Calculated properties

| formula | system | method | remark | result |
|---|---|---|---|---|
| gaseous InFI2 | name: fluorodiiodoindium | r2SCAN-D4//ωB97X-D3(BJ) | not checked against measurements | vertical ionization energy 9.57 eV; adiabatic ionization energy 9.61 eV; adiabatic electron affinity 2.51 eV |
| gaseous WF5(NEtMe) | name: (ethylmethylamido)pentafluorotungsten | PBE0-D3(BJ)//ωB97X-D3(BJ) | not checked against measurements | vertical ionization energy 9.91 eV; vertical electron affinity 2.09 eV; adiabatic electron affinity 2.46 eV; anion vertical detachment energy 2.88 eV |
| gaseous BMe3 | name: trimethylborane | PBE0-D3(BJ)//ωB97X-D3(BJ) | - | vertical ionization energy 10.58 eV; adiabatic ionization energy 9.61 eV |
| gaseous CuCl(NH2) | name: amidochlorocopper | ωB97M-V//ωB97X-D3(BJ) | not checked against measurements; spin-contaminated; lacks the spin-orbit correction | vertical ionization energy 9.85 eV |
| gaseous CF | name: carbon monofluoride | PBE0-D3(BJ)//ωB97X-D3(BJ) | not checked against measurements | vertical ionization energy 9.85 eV; vertical electron affinity 0.30 eV; anion vertical detachment energy 0.99 eV |
| gaseous ZnMe(OMe) | name: methoxo(methyl)zinc | r2SCAN-D4//ωB97X-D3(BJ) | not checked against measurements | vertical ionization energy 9.25 eV; adiabatic ionization energy 8.92 eV |
| gaseous V(OMe)3 | name: trimethoxovanadium | r2SCAN-D4//ωB97X-D3(BJ) | not checked against measurements | vertical ionization energy 6.90 eV; adiabatic ionization energy 6.20 eV; adiabatic electron affinity 0.60 eV; anion vertical detachment energy 1.37 eV |
| gaseous VOF2 | name: difluorooxovanadium | CCSD(T)//ωB97X-D3(BJ) | not checked against measurements; a large triples correction | vertical ionization energy 10.54 eV; adiabatic ionization energy 10.21 eV |
| gaseous AlCl(NH2) | name: amidochloroaluminium | PBE0-D3(BJ)//ωB97X-D3(BJ) | not checked against measurements | vertical ionization energy 8.41 eV; adiabatic ionization energy 7.38 eV; vertical electron affinity 1.18 eV; adiabatic electron affinity 1.59 eV; anion vertical detachment energy 2.05 eV |
| gaseous GeH3(NHtBu) | name: (tert-butylamino)germane | PBE0-D3(BJ)//ωB97X-D3(BJ) | not checked against measurements | vertical ionization energy 8.37 eV; adiabatic ionization energy 7.82 eV |
| gaseous Si(OH)(OEt)2 | name: diethoxo(hydroxo)silicon | r2SCAN-D4//ωB97X-D3(BJ) | not checked against measurements | vertical ionization energy 7.55 eV; adiabatic ionization energy 6.17 eV; vertical electron affinity 0.32 eV; adiabatic electron affinity 1.22 eV; anion vertical detachment energy 2.21 eV |
| gaseous WI2 | name: tungsten diiodide | B2GP-PLYP-D3(BJ)//ωB97X-D3(BJ) | not checked against measurements | vertical ionization energy 7.59 eV; adiabatic ionization energy 7.53 eV; adiabatic electron affinity 2.24 eV |
| gaseous GeHF2Cl | name: chlorodifluorogermane | r2SCAN-D4//ωB97X-D3(BJ) | this method's mean absolute error is over its lab check's limit | vertical ionization energy 12.35 eV |
| gaseous BH2(NHMe) | name: (methylamino)borane | CCSD(T)//ωB97X-D3(BJ) | - | vertical ionization energy 10.38 eV |
| gaseous Ni(allyl)2 | name: bis(allyl)nickel | r2SCAN-D4//ωB97X-D3(BJ) | not checked against measurements | vertical ionization energy 7.47 eV; adiabatic electron affinity -0.06 eV; anion vertical detachment energy 0.91 eV |
| gaseous Hf(EtCp)(NMe2)3 | name: tris(dimethylamido)(ethylcyclopentadienyl)hafnium | B2GP-PLYP-D3(BJ)//ωB97X-D3(BJ) | not checked against measurements | vertical ionization energy 7.06 eV; adiabatic ionization energy 6.63 eV |